Computed values

Si(100)-(2×1) slab with one OH at the same end of every dimer in a row and one H at the opposite end, Si atom (in a molecule with no bond to the surface; bonded to O and 3 C) of intact adsorbed SiMe3(OEt), θ = 0.85 nm⁻² by r²SCAN ΔSCF on r²SCAN+rVV10 geometries (remark: not checked against measurements; the surface is metastable, as it has a lower form) -> core-level Si 2p3/2 binding-energy shift (relative to Si bonded to O and 3 C in gaseous SiMe3(OEt)) 0.00 eV, initial-state part of the Si 2p3/2 shift (relative to Si bonded to O and 3 C in gaseous SiMe3(OEt)) 1.02 eV, final-state (screening) part of the Si 2p3/2 shift (relative to Si bonded to O and 3 C in gaseous SiMe3(OEt)) -1.02 eV
Rh(111) (clean surface), Si atom (bonded to 2 C and 2 Cl) of intact adsorbed SiMe2Cl2, θ = 1.01 nm⁻² by PBEsol ΔSCF on r²SCAN+rVV10 geometries (remark: not checked against measurements; at best metastable, as a reacted form is lower) -> core-level Si 2p3/2 binding-energy shift (relative to Si bonded to 2 C and 2 Cl in gaseous SiMe2Cl2, after adding the adsorbate-free surface's work function) -0.70 eV
bare Ru(0001), Si atom (in Cl3Si; bonded to 3 Cl, and to Ru of the surface) of the adsorbed product of the step SiCl4 → SiCl3* + Cl*, coverage 0.99 per nm² by RPBE ΔSCF on r²SCAN+rVV10 geometries (remark: not checked against measurements; the product may have lower forms) -> core-level Si 2p3/2 binding-energy shift (relative to Si bonded to 4 Cl in gaseous SiCl4, after adding the adsorbate-free surface's work function) -3.73 eV
clean AlN(10-10) surface, Si atom (in H7NSi3; bonded to 2 H and N, and to N of the surface; one of 2 alike) of reacted trisilylamine (split into H7NSi3 (on N) and 2 × H (on Al)), θ = 1.08 nm⁻² by PBEsol ΔSCF on r²SCAN+rVV10 geometries (remark: not checked against measurements; other products may be lower) -> core-level Si 2p3/2 binding-energy shift (relative to Si bonded to 3 H and N in gaseous SiH3(NSi2H6)) -0.63 eV
(100)-oriented Si0.5Ge0.5 in the 2×1 dimer reconstruction with one chemisorbed Cl at every dimer atom, Si atom (in C6H16NSi; bonded to 2 H and N, and to Cl of the surface) of reacted SiH3(NiPr2) (split into C6H16ClNSi (with Cl from the slab, with no bond to the surface) and H (on Ge)), θ = 0.82 nm⁻² by HSE06 ΔSCF on r²SCAN+rVV10 geometries (remark: not checked against measurements; one random arrangement of the alloy; other products may be lower) -> core-level Si 2p3/2 binding-energy shift (relative to Si bonded to 3 H and N in gaseous SiH3(NiPr2)) 0.02 eV
clean Cu2O(111) surface, Si atom (in SiH3; bonded to 3 H, and to O and 2 Cu of the surface) of reacted Si2H6 (split into SiH3 (on Cu and O) and SiH3 (on Cu)), θ = 0.81 nm⁻² by r²SCAN ΔSCF on r²SCAN+rVV10 geometries (remark: not checked against measurements; another termination may be more stable; the surface is metastable, as it has a lower form; includes a rearrangement of the slab; other products may be lower) -> core-level Si 2p3/2 binding-energy shift (relative to Si bonded to 3 H and Si in gaseous Si2H6) 0.08 eV, initial-state part of the Si 2p3/2 shift (relative to Si bonded to 3 H and Si in gaseous Si2H6) 2.13 eV, final-state (screening) part of the Si 2p3/2 shift (relative to Si bonded to 3 H and Si in gaseous Si2H6) -2.05 eV
pristine (-111) facet of m-ZrO2, Si atom (in C3H9Si; bonded to 3 C, and to O of the surface) of reacted SiMe3(OMe) (split into C3H9Si (on O) and CH3O (on Zr)), θ = 0.75 nm⁻² by HSE06 ΔSCF on r²SCAN+rVV10 geometries (remark: not checked against measurements; other products may be lower) -> core-level Si 2p3/2 binding-energy shift (relative to Si bonded to O and 3 C in gaseous SiMe3(OMe)) -0.27 eV